Simulation summary

r2SCAN+U gives Y8Cu4MnFe3O20 in Pm, No. 6 a maximum magnetic moment on an individual atom of 3.87 μ_B, a μ_0M_s of 0.00 T and an energy gain of the FM state over the most stable alternative spin configuration of -123 meV per magnetic atom. r2SCAN+U predicts that Lu2VO5 in Pnma has a total magnetic moment per atom of 0.0 μB per atom. r2SCAN meta-GGA predicts that Co9Al in P4/m has a ΔE_f of -0.1 eV/atom. PBEsol+Gutzwiller predicts that ScZrMn3Co in Cm (bands: pbesol) has a mass enhancement in the Gutzwiller approximation of 1.25, a γ per f.u. (Gutzwiller) of 43.4 mJ/(mol K²) and a Gutzwiller rms local moment √⟨m_z²⟩ at the most magnetic site of 1.98 μ_B. r2SCAN meta-GGA predicts that Bh CoPt has a ρ of 15.78 g/cc, a formation energy with respect to competing phases of 92 meV atom⁻¹, a cohesive energy of 5.25 eV/atom and a density of states at the Fermi level of 0.85 per eV per atom. Measurements on CoPt (P4/mmm) find a density of 15.5 g/cm³. GGA-PBEsol predicts that Ni3Pd2 in R-3m, No. 166 has a ρ of 10.50 g/cc, a formation energy with respect to competing phases of 79 meV atom⁻¹ and a density of states at the Fermi level of 1.70 per eV per atom. r2SCAN meta-GGA predicts that MnRu3 in P63/mmc has a cell volume per atom of 13 A^3/atom. r2SCAN meta-GGA predicts that LiV2Cr2Co2B12 in Immm, No. 71 (NSP calculation) has a ρ of 5.30 g/cc, a cohesive energy of 5.80 eV/atom and a density of states at the Fermi level of 0.233 per eV per atom. r2SCAN meta-GGA gives Hf8CoPd9Sn8 in F-43m, No. 216 a ρ of 10.86 g/cc, a formation energy with respect to competing phases of 60 meV atom⁻¹, a cohesive energy of 5.24 eV/atom and a density of states at the Fermi level of 0.12 per eV per atom. r2SCAN+DMFT at 600 K with a fixed double counting, paramagnetic predicts that MgMn3CoNi3 in R-3m, No. 166 (double counting: fixed, kelvin: 600) has an energy gap from paramagnetic DMFT of 0.0 eV, a maximum single-axis long-lived local moment of the paramagnetic phase from DMFT of 3.47 μ_B and a largest instantaneous local magnetic moment along one axis from DMFT of 3.64 μ_B. r2SCAN meta-GGA predicts that Nb3V2Ge in P4_2/mmc, No. 131 (remark: the magnetic order is undecided) has a maximum magnetic moment on an individual atom of 1.16 μ_B, a μ_0M_s of 0.00 T and a magnitude of the spin polarization at the Fermi level of 0.00 %. r2SCAN+rVV10 gives ScGaTe2Se in P21/m a ΔE_f of -1.1 eV/atom. HSE06 hybrid DFT predicts that alpha-MnTe has a HSE06-calculated average altermagnetic (AM) splitting of opposite-spin bands of 0.296 eV. r2SCAN meta-GGA predicts that LiZn2ScS4 in P3m1, No. 156 has a ρ of 3.28 g/cc, a formation energy with respect to competing phases of 36 meV atom⁻¹ and a cohesive energy of 4.01 eV/atom. r2SCAN meta-GGA gives HfGe2N4 in P6_3/mmc, No. 194 a ρ of 7.10 g/cc, a formation energy with respect to competing phases of 148 meV atom⁻¹ and a cohesive energy of 5.34 eV/atom. DD-r2SCANH with spin-orbit coupling gives Lu2B4O9 in C2, No. 5 a calculated energy band gap of 8.6 eV.